Calculated properties

formula  symmetry  method  plasma frequency [eV]  rms Fermi velocity [×10⁵ m/s]  resistivity times mean free path [×10⁻¹⁶ Ω m²]  lowest plasma frequency [eV]  highest plasma frequency [eV]  resistivity times mean free path along best axis [×10⁻¹⁶ Ω m²]
ZnAuO2  R-3m  DFT-r2SCAN  4.86  4.09  9.17  4.02  5.23  8.77
IrO4Ru  Cmmm, orthorhombic  DFT-r2SCAN  2.47  2.68  23.6  1.94  3.20  16.7
Ti2Mn3Al  P63/mmc  DFT-r2SCAN  1.84  1.56  25.3  1.77  1.87  25.0
Al9La2Pd3  Cmcm, orthorhombic  DFT-r2SCAN  2.16  2.85  33.0  1.78  2.74  21.0
Cs3F9LaNa2  P-3m1, trigonal  DFT-r2SCAN  0.68  0.84  97.8  0.12  0.83  66.5
CaS4Ti2  C2/m, monoclinic  DFT-r2SCAN  0.86  1.69  122  0.70  0.98  101
Ca2In2LaNi4  C2/m, monoclinic  DFT-r2SCAN  3.53  4.04  17.1  2.48  4.56  11.0
Ga3GeMn4Ni8  R-3m, rhombohedral  DFT-r2SCAN  5.72  4.65  9.23  5.35  5.89  8.73
Ba2CuAu3Bi4  P-4m2  r2SCAN+rVV10  3.92  6.77  23.5  1.90  4.61  17.4
Al2Nb3Pt4  C2/m, monoclinic  DFT-r2SCAN  4.25  5.60  16.3  2.61  6.34  8.06
pašavaite (Pb2Pd3Te2)  -  DFT-r2SCAN  3.07  6.23  34.4  2.57  3.37  28.4
CaAg2Au8  C2/m  DFT-r2SCAN  5.82  9.68  14.6  5.40  6.07  13.3